Computed values

ZnO (P63mc) with Re on 2.78% of the Zn sites (1.2×10²¹ cm⁻³), periodic array of neutral dopants, at the undoped r2SCAN lattice, site symmetry 1, no spin-orbit coupling
functional: TASK on r²SCAN geometries
remark: not checked against measurements; another form is close in energy, and other methods may prefer it
calculated mean energy of the minority-spin in-gap impurity band above the valence band maximum: 1.59 eV
calculated minimum energy E_min of the impurity-derived minority-spin gap states (vs. VBM): 1.30 eV
calculated E_top − E_VBM of the minority-spin in-gap impurity band: 1.68 eV
minority-spin (↓) in-gap IB filling: 100 %
fraction of the minority-spin in-gap impurity band localized on Re: 28 %
percentage of the dopant-induced minority-spin band in the gap residing on the atoms next to rhenium: 16 %

amorphous oxide with a metal composition of In:Ga:Zn = 1:2:1, O atom (bonded to 1 In, 2 Ga and 1 Zn; 3.68 Å from the defect) at interstitial H (charge -1; as H on metal; nearest metals Ga at 1.5 Å, Ga at 2.6 Å, Ga at 2.8 Å, Ga at 3.4 Å and Zn at 3.4 Å)
functional: r2SCAN
remark: such values missed their lab check; a learned potential made the glass; usually not the lowest form at this charge; includes a lasting rearrangement of the glass
C_Q (e²qQ/h) of ¹⁷O: 2.00 MHz
η (EFG): 0.60

clean (110) surface of In₀.₅Ga₀.₅As, surface As atom (bonded to Ga and In, and to N of the adsorbate; 1.2 Å above the adsorbate-free surface's top heavy atom) beside reacted NF3 (split into F2N (on As) and F (on Ga and In)), coverage 0.69 per nm²
functional: PBEsol ΔSCF on r²SCAN+rVV10 geometries
remark: its lab check passed, but had no case like this; the alloy is an ordered stand-in; its calibration, in a metal, may not carry over; other products may be lower
As 3d5/2 core ionization energy (relative to the vacuum level of the surface with no adsorbate, calibrated using one experimental peak): 46.06 eV

interface-adjacent H interstitial at the coherent In₀.₅Ga₀.₅P/GaAs(001) heterointerface, 5.3 Å into the In0.5Ga0.5P from interface 1, bonded to 1 P at charge +1, bonded to 1 Ga at charge -1
functional: r2SCAN
remark: one site in one model; shallow levels aren't counted; its depth differs with its charge
stable defect charge at EF − EV = 0, with EV that of GaAs: 1 e
q (EF at GaAs CBM): -1 e

hafnium dioxide, oxygen recoil atom, monoclinic baddeleyite structure, axes a < b < c, β = 99°, bonded to 3 Hf, 192-atom cell at 0 K, kicked along [-0.48 0.21 1], 46° from pointing at a bonded neighbour, on a line that passes 1.1 Å from the O atom 2.5 Å ahead
functional: r²SCAN molecular dynamics
remark: not checked against measurements
total formation energy of the relaxed defects left by a recoil of 88.7 eV: 5.07 eV

amorphous InZnO_x (In/Zn = 1/5), Zn atom (bonded to 3 O; to 4 O without the defect; 2.25 Å from the defect) at an O vacancy (charge +2; the missing O was bonded to 4 Zn; nearest metals Zn at 2.0 Å, Zn at 2.1 Å, Zn at 2.3 Å, Zn at 2.5 Å and Zn at 3.3 Å)
functional: r2SCAN
remark: not checked against measurements; a learned potential made the glass; includes a lasting rearrangement of the glass; without the cell's charged background, about 0.2 eV higher per unit of positive charge; with the core hole its sign may differ
Zn 1s XPS binding energy shift (initial-state approximation) referenced to the mean of all Zn sites in the defect-free film: 1.07 eV
initial-state Zn 1s core-level binding energy shift relative to the same atom in the defect-free structure: 0.98 eV

AlH(CH₃)₂ adsorbed on (110)-oriented, Al/Rh-terminated RhAl after prior adsorption of 3.0 CH₂CHCH₂ per nm², 1.01 nm² cell
functional: r²SCAN+rVV10//rev-vdW-DF2
remark: the same calculation in rev-vdW-DF2 missed its lab check on clean surfaces
adsorption energy (negative values indicate binding): -2.76 eV

amorphous Ga-Zn oxide (Ga:Zn = 1:5), O atom (bonded to 1 Ga and 2 Zn at 1.83 to 1.98 Å) (the lower in coupling of 2 such), defect-free, quenched sample 5
functional: LAK on r²SCAN geometries
remark: such values missed their lab check; a learned potential made the glass
C_Q (e²qQ/h) of ¹⁷O: -4.71 MHz

oxidation by H₂O₂ in water of the Si-C bond of Si(OH)F₂-CH₂SiH₃, a molecular model of SiC or SiCO, 3 further explicit waters, etchant at 1 mol/L, multistep oxidation
functional: DLPNO-CCSD(T)/CBS//B3LYP-D4 plus ωB97M-V/SMD solvation
remark: this method missed its lab check; in ωB97M-V/SMD it lies below a neighboring minimum, so is no barrier from that side
ΔG‡(TS1) vs. separated reactants (Si–O formation + H transfer, 25 °C): 67.9 kJ/mol

amorphous oxide with a metal composition of In:Ga:Zn = 1:3:2, O atom (bonded to 2 In and 1 Ga; 2.23 Å from the defect) at an O vacancy (charge +2; the missing O was bonded to 2 Ga; nearest metals Ga at 1.6 Å, Ga at 2.7 Å, Zn at 2.8 Å, Ga at 3.1 Å and In at 3.5 Å)
functional: r2SCAN
remark: not checked against measurements; a learned potential made the glass; includes a lasting rearrangement of the glass; without the cell's charged background, about 0.2 eV higher per unit of positive charge; with the core hole its sign may differ
O 1s XPS binding energy shift (initial-state approximation) referenced to the mean of all O sites in the defect-free film: -0.57 eV
initial-state O 1s core-level binding energy shift relative to the same atom in the defect-free structure: 0.00 eV

amorphous oxide with a metal composition of In:Ga:Zn = 5:1:6, O atom (bonded to 4 In; to 3 In without the defect; 3.01 Å from the defect) at interstitial H (charge -1; as H on metal; nearest metals In at 1.8 Å, In at 1.9 Å, In at 2.8 Å, Ga at 3.1 Å and In at 3.5 Å)
functional: r2SCAN
remark: such values missed their lab check; a learned potential made the glass; usually not the lowest form at this charge; includes a lasting rearrangement of the glass
C_Q (e²qQ/h) of ¹⁷O: -2.88 MHz
η (EFG): 0.83

magnesium monoxide [No. 225], sodium–sodium defect pair (Na(Mg)–Na(Mg)), in its lowest form at each charge
functional: HSE06
remark: the supercell may bias an open shell's anisotropy; not checked against measurements
lowest (most negative or least positive) strain derivative of the formation energy among defect orientations, (001) biaxial tension, charge state -1, Fermi level at the valence band maximum: -171 meV/%
(dE_f/dε_∥)_max over orientations, (001) biaxial strain, tension positive, q = -1, EF = E_VBM: -150 meV/%
minimum ∂E_form/∂ε over orientations, uniaxial tension along [110] with lateral relaxation, charge state -1, Fermi level at Ev: -96 meV/%
formation energy change per unit tensile strain under [110] uniaxial stress, highest value over orientations, q = -1, EF at the valence band maximum: -47 meV/%

diamond cubic elemental silicon, platinum–tellurium defect pair (Pt(Si)–Te(Si)), net spin 0 μB at charge +2 and 1 μB at charge +1
functional: r²SCAN + one-dimensional multiphonon theory with HSE06 coupling
remark: such values missed their lab check badly, and real capture can be far faster
direct multiphonon hole capture cross-section at 300 K, charge state +1: 3.1e-16 cm²

a-In₂O₃, In atom (bonded to 5 O at 2.05 to 2.19 Å), defect-free, quenched sample 5
functional: LAK on r²SCAN geometries
remark: such values missed their lab check, which had only other elements; a learned potential made the glass
indium-115 quadrupolar coupling C_Q: 176 MHz

zinc blende AlN with Sr on 4.17% of the cation sites and Ge on 4.17% of the cation sites, stress-free, one quasi-random Al44Sr2Ge2N48 cell
functional: r²SCAN+rVV10
mean atomic charge of Al from Bader analysis: 2.49 e
mean atomic charge of Ge from Bader analysis: 2.03 e
mean atomic charge of Sr from Bader analysis: 1.38 e
mean atomic charge of N from Bader analysis: -2.42 e

hafnium zirconate [No. 7], nitrogen interstitial, net spin 0 μB at charge +5 and 1 μB at charge +4, in a metastable form at charge +5
functional: HSE06
remark: one charge is never the lowest (negative U); an unsure charge correction; a lower structure may be missing
ΔQ (+5/+4): 3.37 amu^½ Å
largest shift in atomic position between the relaxed +5 and +4 charge states: 0.35 Å

SiO₂-covered Si(110), added N atom (bonded to 2 H at 1.01 Å and 1 Si at 1.70 Å; 2.0 Å into the amorphous SiO2 from the interface) at a Si dangling bond (backed by two O and one Si) with added NH2 (charge 0; 1.7 Å into the amorphous SiO2 from the interface) in a stack
functional: HSE06 ΔSCF
remark: atoms' shifts narrowly missed their lab check; one small model of the interface
N 1s peak position in binding energy (zero at the Si VBM, one-point experimental calibration): 397.41 eV

polar orthorhombic (Pca21) Hf0.75Zr0.25O2 with Sr on 3.12% of the cation sites and compensating vacancies on 1.56% of the O sites, stress-free, one quasi-random Hf23Zr8SrO63 cell, uniform polarization reversal with oxygen crossing the cation planes, through Pbcm
functional: r²SCAN+rVV10
remark: not checked against measurements
switching barrier Eb: 152.0 meV per formula unit
end-point energy difference of the switching path (final minus initial) at fixed dopant arrangement: -1.6 meV per formula unit
Psp (half the switching charge along c): 65.5 μC/cm²

tetragonal germanium oxide, nitrogen–nitrogen defect pair (N(O)–N(O)), charge +1, spin 1/2, about C1 symmetry, nucleus: Ge with 5 O at 1.86 to 1.94 Å and 1 N at 1.96 Å, 2.74 Å from the atom with the most spin
functional: DD-PBE0 on HSE06 geometries
remark: this charge is never the stable one
⁷³Ge NQCC (eQV_zz/h): 30.9 MHz
spin density integrated over the atom's Voronoi cell: 0.015 electrons

amorphous Ga-Zn oxide (Ga:Zn = 2:1), O atom (bonded to 2 Ga and 1 Zn; 3.01 Å from the defect) at an O vacancy with one H 2.6 Å away (charge -1; as H on metal; the missing O was bonded to 3 Ga; the metals nearest to the vacant site are Ga at 1.4 Å, Ga at 1.6 Å, Ga at 2.2 Å, Ga at 3.4 Å and Zn at 3.4 Å)
functional: r2SCAN
remark: such values missed their lab check; a learned potential made the glass; metals trap two of the electrons
C_Q (e²qQ/h) of ¹⁷O: 5.72 MHz
η (EFG): 0.37

bare (110)-oriented Mo, band of the Si-H stretch of SiH bonded to three Mo (one mode per cell) at the reacting site after the step SiH4 → SiH3* + H*, 1.1 nm² cell
functional: rev-vdW-DF2
remark: not checked against measurements; the product may have lower forms
integrated IR absorption intensity per cell, polarised along the surface normal: 35 km/mol

gas-phase reaction SiBr(OH)₃ + H₂O → Si(OH)₄ + HBr
functional: ωB97M-V//ωB97X-D3(BJ)
Eckart tunneling coefficient of the highest-lying transition state at 100 °C: 1
Eckart tunneling coefficient of the highest-lying transition state at 200 °C: 1
Eckart tunneling coefficient of the highest-lying transition state at 300 °C: 1
Eckart tunneling coefficient of the highest-lying transition state at 400 °C: 1

Si-O bond breaking by aqueous NH₄⁺ HF₂⁻ etchant in the Si(CH₃)(OH)₂-OSi(OH)₃ cluster model of low-k carbon-doped oxide, 3 further explicit waters, etchant at 1 mol/L, its parts already together, associative path
functional: r²SCAN-D4/SMD//B3LYP-D4
remark: this method missed its lab check; the change with temperature is unreliable
log10 of the per-bond transition state theory rate in s⁻¹ at 80 °C with 1 M preformed etchant complex: 4.5

reaction Rh(MeCp)(chd)* → Rh(cyclo[CH2CHCHCHCHCH])(MeCp)* + H* on Rh(111) precovered with 7.6 O per nm², 1.57 nm² cell, chd: 1,3-cyclohexadiene
functional: RPBE//rev-vdW-DF2
remark: includes a transfer of charge that depends on the cell, and is probably overstated; the layer has a lower arrangement that the search missed; the layer rearranges into a higher form than its reference, and a lower one may exist; the search may have missed a lower arrangement of the layer
Ea from the adsorbed reactant: 0.88 eV